Simulation summary

Q: What does ωB97M-V//ωB97X-D3(BJ) give for the gas-phase dissociation Ni(vtms)(CO)2⁺ → Ni(vtms)(CO) + CO⁺ (vtms: vinyltrimethylsilane) (remark: not checked against measurements; the double hybrid and the other functionals disagree)?
A: The dissociation energy at 0 K is 8.59 eV.

Task: estimate the ωB97M-V//ωB97X-D3(BJ) result for the dissociation of VO2⁻ into VO and O⁻ in the gas phase (remark: not checked against measurements; unsure, as CCSD(T) disagrees).
Answer: dissociation energy at 0 K 5.82 eV

Task: estimate the ωB97M-V//ωB97X-D3(BJ) result for the splitting of CF3NF2⁺ in vacuum into neutral CF3 and the NF2 cation (parent molecule: pentafluoromethylamine) (remark: not checked against measurements).
Answer: dissociation energy at 0 K 3.02 eV

Q: What does ωB97M-V//ωB97X-D3(BJ) give for the gas-phase fragmentation of GeCl2(NH3)⁺ to Cl⁺ and neutral GeCl(NH3) (remark: not checked against measurements)?
A: The dissociation energy at 0 K is 8.49 eV.